Computed values

crystal; system; theory; remark; stable charge with the Fermi level at the VBM of amorphous ZrO2 [e]; stable charge with the Fermi level at the CBM of amorphous ZrO2 [e]
near-interfacial V_O defect with one H atom added, a-ZrO2 on a-Al2O3; 1.9 Å into the amorphous Al2O3 from interface 1; HISS; "one site in one model; shallow levels aren't counted; the passivant doesn't stay bonded at the defect; includes a wider rearrangement of the stack"; 3; 1